{"formula": "orthorhombic TaVW₂", "sg": "Imm2", "xc": "optB86b-vdW", "DOS near E_F (about ±0.2 eV) [states/eV per atom]": 0.790, "avg. Fermi velocity v_F [10⁵ m/s]": 4.920}